Simulation summary

- MgZn3S4 (Pm), (010) surface, ending in Zn2S2 over MgZnS2, from the bulk band edges: DFT-HSE06 electron affinity 3.5 eV
- sinoite (disilicon dinitride oxide), substitutional tantalum on the silicon site: r2SCAN with HSE06 band edges charge-state transition level (0/+1) referenced to the VBM 3.85 eV, charge-state transition level (0/+1) under the CBM 2.76 eV, charge-state transition level (-3/-2) referenced to the VBM 6.32 eV, charge-state transition level (-3/-2) under the CBM 0.29 eV
- BaLaCuO3 (Cmcm), (130) face, O-terminated, with CuO2 beneath, from the bulk band edges: DFT-HSE06 electron affinity 0.9 eV
- La2MgGeO6 (R-3), substitutional zirconium on the lanthanum site: r2SCAN with HSE06 band edges ZPL (h⁺ capture at q = 0) 4.96 eV, lattice relaxation energy for hole capture by the 0 charge state 1.07 eV, ⟨ħω⟩ (h⁺ capture, initial q = 0) 60 meV, HR factor S, lower limit (h⁺ capture, charge state 0) 17.7, ΔEb (classical, nonradiative hole capture, q = 0) 3.54 eV, luminescence band maximum for radiative capture of a hole by the defect with charge 0 3.89 eV